Computed values

formula & space group & system & method & result \\
\hline
Mg-Zr-Mo compound MgZr$_2$Mo & P4/mmm & (110) slab, film 9.6 angstroms in thickness & r²SCAN & DOS within ~0.2 eV of E$_F$ 1.078 states/eV per atom \\
Ni3GeSi2 & - & (001) film, about 8 Å thick ({101} on the underlying tetragonal axes), with Co for the outermost Ni & HSE & DOS within ~0.2 eV of E$_F$ 0.313 states/eV per atom; spin polarization near E$_F$ 10.11 %; maximum spin magnetic moment on a single atom 1.766 μ_B \\
Ti2CrRh & P4/mmm & (110) surface, 10.6 Å film & r²SCAN+rVV10 & DOS within ~0.2 eV of E$_F$ 0.673 states/eV per atom; spin polarization near E$_F$ -55.34 %; maximum spin magnetic moment on a single atom 3.202 μ_B \\
iron monoboride (FeB) & Pnma & (001) slab, film 4.0 angstroms in thickness & GGA-PBEsol & DOS within ~0.2 eV of E$_F$ 0.412 states/eV per atom; spin polarization near E$_F$ -34.05 %; maximum spin magnetic moment on a single atom 2.312 μ_B \\